First-principles data

PBEsol predicts that trigonal ScInGa2O6 in P-3m1, no. 164 has a mh* (harmonic average over directions) of 2.181 m0, a modulus of rigidity (Hill average) of 80.88 GPa, a Young's modulus (Voigt–Reuss–Hill average) of 212.6 GPa, a stiffness matrix element C11 of 290.7 GPa and a stiffness matrix element C12 of 152.7 GPa.
PBE predicts that monoclinic In3Ga3AsSb5 in Cm, no. 8 has a mean distance between the arsenic site and the 4 closest atoms of 2.655 Å.
PET-OMat-S (machine-learned potential) predicts that tetragonal Na2Zn2CSe in P4mm, no. 99 has an E_form of -0.03 eV per atom.
PBE predicts that B2 MgAg in Pm-3m, no. 221 (-1.5% uniaxial strain parallel to [110]) (remark: without LO-TO splitting) has an ω_max(Γ) of 203 1/cm.
PET-MAD-S 1.6+D3(BJ) (machine-learned potential) gives trigonal GaAl2As3 in P3m1, no. 156 ((0001) in-plane biaxial strain of -2.4%) a cell volume per atom of 21.7 Å^3/atom.
GFN1-xTB (tight binding) predicts that Si7Ge in P-43m (-2.4% biaxial strain in the (001) plane) (remark: doubtful: the gap is so narrow that the bands may be crossed or inverted) has a calculated smallest direct gap of 0.122 eV.
PBEsol gives triclinic ScInSiGeO7 in P1, no. 1 ((001) in-plane biaxial strain of -2.4%) an electron effective mass of 0.44 m0.
PBEsol gives monoclinic PtCu5Sn6 in C2/m, no. 12 (+3% biaxial strain parallel to (001), zero out-of-plane strain) a calculated band gap Eg of 0.00 eV.